At the PET-OMat-S (machine-learned potential) level, a neutral Se monovacancy (VSe) (site 1 of 3) in Mg3Zn5S5Se3 [P3m1, #156] (relative to the pure elements, supercell of 64 atoms) shows a defect formation energy of 3.38 eV.
According to LAK, a neutral S-on-Sn antisite defect (SSn) in Pb3SnSSe3 [Amm2, #38] (relative to the pure elements, supercell of 32 atoms) (remark: doubtful: it includes the strain energy of another functional's geometry) has a defect formation energy of 1.90 eV.
According to PET-OMat-S (machine-learned potential), a neutral Al vacancy (site 4 of 5) in Pt2Cu4Al9 [R3] (30-atom cell, from the pure elements) has a defect formation energy of 1.25 eV.
According to r2SCAN, a neutral Ni monovacancy (VNi) (next to 4 Ni and 8 Pt) in Fe2Pt5Ni5 intermetallic [C2/m, #12] (relative to the pure elements, supercell of 36 atoms) has a defect formation energy of 1.27 eV.